Q: What does DFT (r2SCAN) give for Ga interstitial migration in wurtzite BeO (path: the lowest for long-range travel within one plane, charge +3) (remark: not checked against measurements)?
A: The diffusion energy barrier is 2.12 eV, the migration volume (positive if pressure raises the barrier) is 2.0 Å³, the strain derivative of the migration barrier for biaxial strain in the (001) plane (tensile positive) is -10 meV/%, the minimum strain derivative of the migration barrier over orientations, uniaxial stress along [100] (tensile strain positive) is -13 meV/% and the maximum strain derivative of the migration barrier over orientations, uniaxial stress along [100] (tensile strain positive) is 15 meV/%.

Q: What does DFT (r2SCAN) give for an In atom (bonded to 6 O; 4.00 Å from the defect) at an O vacancy holding one H (charge +1; as H on metal; the missing O was bonded to 2 In and 2 Zn; nearest metals Zn at 1.9 Å, In at 2.1 Å, In at 2.2 Å, Zn at 2.7 Å and Zn at 3.4 Å) in a-In-Zn-O (cation ratio In:Zn = 1:2) (remark: not checked against measurements; a learned potential made the glass; includes a lasting rearrangement of the glass; without the cell's charged background, about 0.2 eV higher per unit of positive charge; with the core hole its sign may differ)?
A: The In 1s binding energy shift without final-state effects, relative to the In average in the defect-free film is -0.38 eV and the initial-state In 1s core-level binding energy shift relative to the same atom in the defect-free structure is -0.03 eV.

Q: What does rev-vdW-DF2 give for Ru(chd)(CO)3 adsorbed on Ru(10-15) precovered with 5.9 O per nm² (1.69 nm² cell, chd: 1,3-cyclohexadiene) (remark: a ligand is bound by another atom than usual; the layer rearranges into a higher form than its reference, and a lower one may exist; an adsorbed state may be short-lived; the search may have missed a lower arrangement of the layer)?
A: The maximum C-O bond length within the adsorbate is 1.25 Å.

Task: estimate the hybrid DFT (HSE06) result for a N-on-B antisite (N_B) in hexagonal BN (at the measured lattice, charge -1, spin 1/2, about Cs symmetry, nucleus: B with 3 N at 1.38 to 1.48 Å, 2.84 Å from the atom with the most spin, mean of 2 alike) (remark: a lower, rearranged state exists; in a test radical the isotropic part was over 25% off the all-electron value).
Answer: isotropic ¹¹B hyperfine coupling constant -3.07 MHz and b(¹¹B) (A∥ = a + 2b) -1.32 MHz

Task: estimate the HSE06 on r²SCAN geometries result for an O atom (bonded to 2 In, 1 Ga and 1 Zn; 3.08 Å from the defect) at an O vacancy holding two H (charge +2; as one H on metal and a hydroxyl; the missing O was bonded to 2 Ga and 1 Zn; nearest metals Ga at 1.7 Å, Zn at 2.1 Å, Ga at 2.9 Å, Ga at 3.1 Å and Zn at 3.3 Å) in amorphous In-Ga-Zn oxide (In:Ga:Zn = 1:2:1) (remark: such values missed their lab check; a learned potential made the glass; includes a lasting rearrangement of the glass).
Answer: ¹⁷O NMR quadrupolar coupling parameter C_Q -1.85 MHz

Task: estimate the RPBE//r²SCAN+rVV10 result for the reaction In-O-H* + SiCl4 → In-O-SiCl3* + HCl (next cycle's ligand exchange; following O-H* + InMe3 → O-InMe2* + CH4 and then O-InMe2* + H2O → O-InMe(OH)* + CH4 and then O-InMe(OH)* + H2O → O-In(OH)2* + CH4; the grafted In is bonded to one O and one OH of the surface) on (101) face of α-cristobalite (SiO2) bearing 4.9 single silanols (≡Si–OH) per square nanometre (in-plane supercell area of 1.63 nm²) (remark: r2SCAN+rVV10 missed its lab check on barriers; a lower path may exist; other bonds change too; the starting surface has a lower form).
Answer: energy barrier from an intermediate 1.08 eV, transition state energy ETS referenced to the non-interacting reactants 0.66 eV and ΔE‡_rev (from an intermediate) 1.33 eV

Q: What does ωB97M-V//ωB97X-D3(BJ) give for the gas-phase dissociative ionization e⁻ + Y(iPr)Cl2 → Y(iPr)Cl⁺ + Cl + 2 e⁻ (remark: not checked against measurements)?
A: The thermochemical reaction threshold ΔE(0 K) is 10.99 eV.

Q: What does r²SCAN+rVV10 give for the ligand transfer O* + SO2Cl2 → O-SO2Cl* + Cl*, which hands Cl to a top Sc atom (originally bonded to 5 O) on bare bixbyite Sc2O3(111) surface (surface area of 1.67 nm² per cell) (remark: not checked against measurements)?
A: The E_ads before reaction (negative = bound) is -0.92 eV.

Task: estimate the hybrid DFT (HSE06) result for Al on Hf's site next to Al on Hf's site in HfO2 (Pca21) (charge -1, spin 1/2, about C1 symmetry, nucleus: Hf with 7 O at 2.05 to 2.31 Å, 3.56 Å from the atom with the most spin) (remark: this charge is never the stable one; the electron may be partly the host's own; the isotropic part lacks core polarization).
Answer: ¹⁷⁷Hf principal hyperfine coupling constant (smallest in magnitude) -6.61 MHz, ¹⁷⁷Hf principal hyperfine coupling constant (middle by magnitude) -7.87 MHz and principal component of A(¹⁷⁷Hf) with the largest absolute value -7.95 MHz

Q: What does HSE06 + one-dimensional multiphonon theory give for a complex of a N-site vacancy and a Hf-for-Si substitution (V_N–Hf_Si) in beta-Si3N4 (3-coordinate N site, mean N–Si bond length 1.74 Å, spin-only moments 1 μB (charge -2) and 0 μB (charge -3)) (remark: the repulsion is overstated; such values missed their lab check badly, and real capture can be far faster)?
A: The direct nonradiative multiphonon electron capture cross section at room temperature, initial charge state -2 is 1.9e-21 cm², the direct nonradiative multiphonon electron capture cross section at T = 150 K, initial charge state -2 is 3.8e-23 cm², the direct nonradiative multiphonon electron capture cross section at T = 450 K, initial charge state -2 is 1.3e-20 cm², the Cn (300 K, direct multiphonon capture, defect charge q = -2 before capture) is 2.6e-14 cm³/s and the apparent activation energy for thermally activated electron capture, from σn(T) near 300 K, capture at charge -2 is 0.13 eV.

Q: What does DFT (r2SCAN) give for a complex of a Be-for-Ga substitution and an As-for-N substitution (Be_Ga–As_N) in GaN (most stable geometry for each charge state) (remark: not checked against measurements)?
A: The acceptor ionization energy (0/-1) is 0.98 eV, the pressure coefficient of the (0/-1) transition level relative to the valence band maximum is 6 meV/GPa and the shift per unit pressure of the (0/-1) trap depth measured from the conduction band edge, EC − ET is 30 meV/GPa.

Task: estimate the ωB97M-V/C-PCM//B3LYP-D4 result for Si–H bond oxidation by peracetic acid (PAA) in water for the SiH(GeH3)(OH)-H cluster model of SiGe (explicit solvation by 3 extra waters, 1 molar etchant, oxidation in more than one elementary step) (remark: this method missed its lab check).
Answer: ΔGRC relative to isolated reactants (T = 25 °C) 24.8 kJ/mol, ΔG of the first intermediate (adduct) vs. separated reactants at 25 °C 78.1 kJ/mol, G_rel of intermediate 2 (adduct, 25 °C, reference: reactants at infinite separation) 33.8 kJ/mol, Gibbs energy of the third transition state relative to the separated reactants (H-O forms, Si-H breaks, O-O breaks and 3 H transfers, 25 °C) 108.9 kJ/mol and relative Gibbs energy of the post-reaction complex (25 °C, separated reactants as zero) -420.9 kJ/mol